First-principles data

TM gives a gold substitutional on silver (site 1 of 2) in PtAg3 (space group I4/mmm, tetragonal) (1 in 24) a density of states within about 0.4 eV of the Fermi energy of 0.299 states/eV per atom.
N12 predicts that Ru6Ta3Mo3Ni4 (space group Fmm2) has a density of states within about 0.4 eV of the Fermi energy of 0.962 states/eV per atom.
DFT-PBEsol gives a lead substitutional on magnesium (14-fold site) in Mg3La4Ge (space group P4/mmm, tetragonal) (1 in 12) a density of states within about 0.4 eV of the Fermi energy of 0.946 states/eV per atom.
WC predicts that Zn substituting for Sn (site 1 of 2) in AuAg12Sn3 (space group Amm2) (1 in 6) has a density of states within about 0.4 eV of the Fermi energy of 0.296 states/eV per atom.
optB86b-vdW predicts that a neutral germanium interstitial in Ti4GeC2P (space group P-6m2, hexagonal) (32-atom cell) has a density of states within about 0.4 eV of the Fermi energy of 0.440 states/eV per atom.
rev-vdW-DF2 predicts that Ru8PtRh3 (space group C2) (far pair) has a density of states within about 0.4 eV of the Fermi energy of 1.026 states/eV per atom.
DFT-r2SCAN predicts that neutral magnesium on the zinc site in Mg5Zn (space group R32, rhombohedral) (48-atom cell) (remark: doubtful) has a density of states within about 0.4 eV of the Fermi energy of 0.308 states/eV per atom.
DFT-HSE06 gives Zr2S (space group P-3m1, trigonal) a density of states within about 0.4 eV of the Fermi energy of 0.315 states/eV per atom.
HISS predicts that a germanium substitutional on aluminum in BaZn3Al4 (space group P4/mmm, tetragonal) (1 in 16) has a density of states within about 0.4 eV of the Fermi energy of 0.267 states/eV per atom.
MGGAC gives Re substituting for Si in Y5Si3 (space group P63/mcm) (1 in 12) a density of states within about 0.4 eV of the Fermi energy of 0.484 states/eV per atom.
DFT-r2SCAN gives an arsenic substitutional on tin (10-fold site) in In3Au3PdSn2 (space group P3m1, trigonal) (1 in 8) a density of states within about 0.4 eV of the Fermi energy of 0.351 states/eV per atom.
r²SCAN+rVV10+SOC predicts that Ba2Mg3In4Al (space group P-4m2) has a density of states within about 0.4 eV of the Fermi energy of 0.412 states/eV per atom.
rMS-RPBEl gives a gallium substitutional on aluminum in PdNi4AlP (space group P4/mmm, tetragonal) (1 in 4) a density of states within about 0.4 eV of the Fermi energy of 0.293 states/eV per atom.
optB88-vdW predicts that Sc4IrCu2In (space group C2/m, monoclinic) has a density of states within about 0.4 eV of the Fermi energy of 0.662 states/eV per atom.
DFT-PBEsol gives Pt2AgGa (space group Fmmm) a density of states within about 0.4 eV of the Fermi energy of 0.269 states/eV per atom.
rev-vdW-DF2 gives a sodium substitutional on calcium (8-fold site) in Ca2Ir2GaSi (space group P4mm, tetragonal) (1 in 8) a density of states within about 0.4 eV of the Fermi energy of 0.367 states/eV per atom.
DFT (LDA) predicts that PdCu5 (space group Cmmm, orthorhombic) has a density of states within about 0.4 eV of the Fermi energy of 0.309 states/eV per atom.
DFT-PBEsol predicts that a neutral Mo vacancy (site 2 of 2) in TaMoCN (space group P3m1) (32-atom cell) has a density of states within about 0.4 eV of the Fermi energy of 0.374 states/eV per atom.
vdW-DF predicts that Mg3Au4Sn (space group Im-3m, cubic) has a density of states within about 0.4 eV of the Fermi energy of 0.282 states/eV per atom.
SCAN+rVV10 predicts that Ti2NbMo5 (space group I4/mmm, tetragonal) has a density of states within about 0.4 eV of the Fermi energy of 0.996 states/eV per atom and an energy relative to the composition-weighted average of Ti3Mo5 and Nb3Mo5 in their Im-3m forms of -5.189 meV per atom.
DFT-PBEsol gives In substituting for Zn in HfZnAl2 (space group P4/mmm) (1 in 8) a density of states within about 0.4 eV of the Fermi energy of 0.267 states/eV per atom.
TM gives a copper substitutional on gold in AuAg2 (space group Fddd, orthorhombic) (1 in 8) a density of states within about 0.4 eV of the Fermi energy of 0.292 states/eV per atom.
DFT-r2SCAN predicts that P substituting for Ru in SrRuO3 (space group I4/mcm) (1 in 8) has a density of states within about 0.4 eV of the Fermi energy of 0.251 states/eV per atom, a spin polarization near EF of -71.26 %, a total magnetic moment per cell of 13 μB and a max. atomic spin moment ms of 1.294 μB.
OFR2 predicts that neutral tantalum on the zirconium site (site 2 of 4) in Zr2Ta2AlC3 (space group P3m1, trigonal) (48-atom cell) has a density of states within about 0.4 eV of the Fermi energy of 0.319 states/eV per atom.
DFT-HSE06 predicts that a zinc substitutional on manganese in LaMnSiN (space group P4/nmm, tetragonal) (1 in 8) has a density of states within about 0.4 eV of the Fermi energy of 0.288 states/eV per atom, a spin polarization near EF of -27.67 %, a total magnetic moment per cell of 24.44 μB and a max. atomic spin moment ms of 3.599 μB.
DFT-r2SCAN gives a scandium substitutional on titanium in TiNi2Si6 (space group P-3m1, trigonal) (1 in 4) a density of states within about 0.4 eV of the Fermi energy of 0.302 states/eV per atom.
WC predicts that neutral interstitial boron in Ca3Zn (space group Cmcm, orthorhombic) (24-atom cell) has a density of states within about 0.4 eV of the Fermi energy of 0.955 states/eV per atom.
vdW-DF3-opt2 gives Hf2Nb2CoNiGe4 (space group Cm, monoclinic) a density of states within about 0.4 eV of the Fermi energy of 0.565 states/eV per atom.
SCAN gives W substituting for Mo (next to 2 Mo, 6 Si and 4 Ta) in TiMo2TaSi4 (space group Pmm2) (1 in 8) a density of states within about 0.4 eV of the Fermi energy of 0.436 states/eV per atom.
DFT-HSE06 predicts that AuTlSb (space group Pna21, orthorhombic) has a density of states within about 0.4 eV of the Fermi energy of 0.220 states/eV per atom.
AM05 gives Mg2YPd (space group Cmcm) a density of states within about 0.4 eV of the Fermi energy of 0.577 states/eV per atom.
r²SCAN+SOC predicts that neutral vanadium on the titanium site (site 4 of 4) in Ti4TaV3Si8 (space group Pmm2, orthorhombic) (32-atom cell) has a density of states within about 0.4 eV of the Fermi energy of 0.582 states/eV per atom.